formula & symmetry & system & functional & remark & result \\
\hline
amorphous TiO2 with 4.1 OH per nm² & - & TiCl4 adsorbed on a full inhibitor layer of butanethiol (bound by BuSH + OH* → C4H9S* + H2O; 2.7 per nm²), less one molecule per cell,, 1.46 nm² cell & transition-state theory on rev-vdW-DF2//r²SCAN+rVV10 & not checked against measurements; one patch of a glass that a learned potential made; with estimated vibrations & Arrhenius activation energy of molecular desorption (250 °C) 1.26 eV; log10 of the rate constant of molecular desorption in s⁻¹ (150 °C) 2.0; log10 of the rate constant of molecular desorption in s⁻¹ (250 °C) 4.9; log10 of the rate constant of molecular desorption in s⁻¹ (350 °C) 6.9 \\
isolated neutral Si–Sr atom pair & - & lowest-energy spin-unrestricted solution found & scalar-relativistic Hartree-Fock & unlike r2SCAN's & net number of unpaired spins (0.7 Å apart) 4; net number of unpaired spins (1 Å apart) 4; net number of unpaired spins (2 Å apart) 2 \\
Ga-Zn-O in the amorphous phase (Ga:Zn at. ratio 1:5) & - & O atom (bonded to 4 Zn at 1.89 to 1.98 Å), no defects, quench #2 & r²SCAN & such values missed their lab check; a learned potential made the glass & quadrupole coupling C_Q of ¹⁷O -1.63 MHz; field-gradient asymmetry η 0.56 \\
amorphous-phase InGaZnO4 & - & In atom (bonded to 4 O and 1 H; to 4 O without the defect; 1.81 Å from the defect) at an O vacancy holding one H (charge -1; as H on metal; the missing O was bonded to 3 In and 1 Ga; nearest metals In at 1.6 Å, In at 1.8 Å, In at 2.2 Å, Zn at 3.5 Å and Ga at 3.6 Å) & r²SCAN & not checked against measurements; a learned potential made the glass; metals trap two of the electrons, and in HSE06 such forms are almost never as stable as charge +1; without the cell's charged background, about 0.2 eV higher per unit of positive charge; with the core hole its sign may differ & initial-state In 1s binding-energy shift (relative to its element's mean in the defect-free film) -0.13 eV; initial-state In 1s binding-energy shift (relative to the same atom without the defect) -0.01 eV \\
alpha-gallium oxide & - & Fe at an interstitial site, 1 × 10^20 defects per cm^3, each with charge +2 and 4 unpaired electrons, no phonon scattering by free carriers & HSE06 (partly with r²SCAN force constants) + T-matrix and Boltzmann transport & the same calculation in r2SCAN missed its lab check on dopants that give free carriers; the defect's scattering is probably a little low; leaves out scattering by the defect's spin or reorientation & mean phonon-defect scattering rate (1.5 THz) 7.7 ns⁻¹; mean phonon-defect scattering rate (2 THz) 29 ns⁻¹; mean phonon-defect scattering rate (3 THz) 220 ns⁻¹; mean phonon-defect scattering rate (4 THz) 150 ns⁻¹; mean phonon-defect scattering rate (6 THz) 150 ns⁻¹; mean phonon-defect scattering rate (8 THz) 200 ns⁻¹ \\
isolated neutral P–Cl atom pair & - & lowest-energy state found, zero impact parameter, as a function of c.m. collision energy & scalar-relativistic ωB97M-V & not checked against measurements & distance of closest approach (at 1 eV) 1.554 Å; distance of closest approach (at 3 eV) 1.494 Å; distance of closest approach (at 10 eV) 1.363 Å; distance of closest approach (at 30 eV) 1.182 Å; distance of closest approach (at 100 eV) 0.925 Å; distance of closest approach (at 300 eV) 0.651 Å \\
hafnium nitride (HfN) & Fm-3m, no. 225 & Ni at an interstitial site & PBEsol on r²SCAN geometries & not checked against measurements; it pushes an atom of N off its site & solution energy (against bulk Ni) 6.45 eV \\
amorphous HfO2 with 6.7 OH per nm² & - & reaction OH* + PhPO3H2 → C6H6O3P* + H2O (with further changes of bonds; PhPO3H2 = phenylphosphonic acid), 1.19 nm² cell, gas at 10 Pa & transition-state theory on optB88-vdW//r²SCAN+rVV10 & r2SCAN+rVV10 missed its lab check on sticking probabilities; one patch of a glass that a learned potential made; with estimated vibrations & Arrhenius activation energy of the reaction from the adsorbed state (250 °C) 0.14 eV; log10 of the rate constant of the reaction from the adsorbed state in s⁻¹ (250 °C) 11.0; log10 of the reaction probability per collision (250 °C) 0.0 \\
nickel monosilicide (NiSi) & Pnma, no. 62 & random vacancies on the Si sublattice, c = 3.1/100 per lattice site, or 6% relative to Si sites only & r²SCAN on PBEsol geometries & a cell changed shape, which a film might not allow & density of states at the Fermi level 0.26 states/(eV atom) \\
clean Si(001)-2x1 & - & reaction Si2H6(g) → Si2H5* + H* (dissociative adsorption; Si2H5 goes to the Ge atom and H to the Si atom) at neighbouring atoms of two dimers in one row (bare Si and bare Ge), slab model with a 2.36 nm² lateral cell & transition-state theory on RPBE//r²SCAN+rVV10 & r2SCAN+rVV10 missed its lab check on barriers; a state with two lone dangling bonds may have a lower, spin-polarized form & log10 of the rate of crossing the barrier in s⁻¹ (from the gas at 1 Torr, per free site, 400 °C) -2.6; log10 of the rate of crossing the barrier in s⁻¹ (from the gas at 1 Torr, per free site, 600 °C) -1.5; log10 of the rate of crossing the barrier in s⁻¹ (from the gas at 1 Torr, per free site, 800 °C) -0.8; log10 of the rate of crossing the barrier in s⁻¹ (from the gas at 1 Torr, per free site, 1000 °C) -0.3 \\
clean ruthenium (0001) surface & - & reaction Ru(dmpd)2 → C14H21Ru* + H* (by C-H scission; Ru(dmpd)2 = bis(2,4-dimethylpentadienyl)ruthenium) at a full inhibitor layer of bis(dimethylamino)dimethylsilane (bound by SiMe2(NMe2)2 → SiC6H17N2* + ½ H2; 1.9 per nm²), 1.57 nm² of surface per supercell & r²SCAN+rVV10 & not checked against measurements; the inhibitors move aside, over an unknown barrier & transition-state energy (relative to the separated reactants) 1.47 eV; activation barrier (from the adsorbed state) 2.27 eV; shift of the transition-state energy by the inhibitor (inhibited less uninhibited surface, each at its best site) 5.13 eV \\
Si-O hydrolysis step in the dissolution of borosilicate glass by liquid water (cluster model SiF3-OB(OH)2) & - & associative mechanism, in pure water, 3 extra water molecules treated explicitly & r²SCAN-D4/SMD//B3LYP-D4 & this method missed its lab check & Gibbs energy of the product complex relative to the separated reactants (25 °C) -6.2 kJ/mol \\
monoclinic HfO2 (P21/c) alloyed with Sn at 12.5% of the metal sites & - & relaxed lattice parameters and positions (zero stress), one Hf28Sn4O64 SQS, no configurational averaging & HSE06 on r²SCAN+rVV10 geometries & not checked against measurements & energy relative to the polar Pca21 phase -59.9 meV per formula unit \\
isolated neutral Se–Br atom pair & - & lowest electronic state found, relative to the separated-atom limit & scalar-relativistic PBE0 & not checked against measurements & interaction energy (2.2 Å apart) -2.514 eV \\
hybrid organosilica glass (SiCOH) with CH2 substituted for one in four bridging oxygens (simulation cell Si32C16O48H32) & - & one Ne atom, lowest-energy site in one cell, centered 2.33 Å from the nearest atom of the pristine glass, shortest contact Ne–H 2.45 Å & rev-vdW-DF2 on r²SCAN+rVV10 geometries & not checked against measurements; the glass is a bond-switching model & solution energy (from the free gas, negative if bound) -0.05 eV \\
amorphous SiO2 with 4.1 OH per nm² & - & inhibitor layer of HCOOH (bound by HCOOH + OH* → CHO2* + H2O), 1.45 nm² cell & ωB97M-V//r²SCAN+rVV10 & r2SCAN+rVV10 missed its lab check on layers' densities and losses; one patch of a glass that a learned potential made; the full layer is unfavourable at 200 °C and 100 Pa; the slab has a lower form & reaction energy per added molecule (from 3.4 to 4.1 per nm²) 0.39 eV \\
gas-phase reaction HfCl3(OtBu) → HfCl3(OH) + Me2C=CH2 & - & - & PBE0-D3(BJ) & - & magnitude of the transition state's imaginary frequency 759 cm-1; C-H distance in the transition state (breaking bond) 1.175 Å; O-C distance in the transition state (breaking bond) 2.440 Å; O-H distance in the transition state (forming bond) 1.638 Å \\
gas-phase dissociative electron attachment e⁻ + RhMeF2 → RhF2⁻ + CH3 & - & - & CCSD(T)//ωB97X-D3(BJ) & not checked against measurements & thermochemical threshold energy at 0 K -0.76 eV \\
CH3CC bound to the silicon-terminated (10-11) face of hexagonal-phase MoSi2 & - & - & optB88-vdW//rev-vdW-DF2 & the same calculation in rev-vdW-DF2 missed its lab check & formation energy (against CH4(g) and H2(g)) 2.87 eV \\
the aqueous equilibrium [WO4]²⁻ + Cl⁻ + H2O + H⁺ ⇌ [WO2Cl(OH)3]²⁻ & - & - & LC-ωPBE-D3(BJ)/SMD//B3LYP-D4 with no outer waters and a literature proton hydration energy & not checked against measurements, and ωB97M-V/SMD's mean absolute error on binding constants is 8.1 log units & log10 of the equilibrium constant at 25 °C 5.6 \\
bare Ge(111), with adatoms and rest atoms (2×2) & - & surface Ge atom (bonded to 4 Ge; 2.0 Å below the surface's top heavy atom; one of 9 alike) & r²SCAN ΔSCF on r²SCAN+rVV10 geometries & the real surface's full reconstruction is left out; a 3p hole stands in for the 3d one & core-level Ge 3d5/2 binding energy (from the vacuum level, calibrated to one measured line) 33.63 eV; core-level Ge 3d5/2 binding-energy shift (relative to the substrate's own line) -0.20 eV; initial-state part of the Ge 3d5/2 shift (relative to the substrate's own line) -0.19 eV; final-state (screening) part of the Ge 3d5/2 shift (relative to the substrate's own line) -0.01 eV \\
(2×1) reconstruction of clean Si(001) & - & band of the Si-H stretch of SiH bonded to three Si (one mode per cell) at the reacting site after the step AsH3(g) → AsH2* + H* (at the two atoms of one dimer (bare Si and bare Si)), computational cell 2.4 nm² in area & rev-vdW-DF2 & the product may have lower forms & harmonic wavenumber 2085 cm-1 \\
wurtzite-structure Al0.83Sc0.17N with 12.5% of its cation sites occupied by La & - & fully relaxed, single Al34Sc8La6N48 SQS, single domain & r²SCAN & the same calculation in r2SCAN+rVV10 missed its lab check & piezoelectric constant d33 13.9 pm/V; piezoelectric constant d31 -5.6 pm/V; piezoelectric constant d15 -5.8 pm/V; piezoelectric constant d33,f of a clamped film (along c) 8.57 pm/V \\
layered hexagonal GaN co-doped with 8.33 cat% Ca and 8.33 cat% Hf, held flat & - & relaxed lattice parameters and positions (zero stress), one Ga40Ca4Hf4N48 SQS, no configurational averaging & r²SCAN+rVV10 & - & volume per cation site 23.35 Å³; c/a ratio 1.372 \\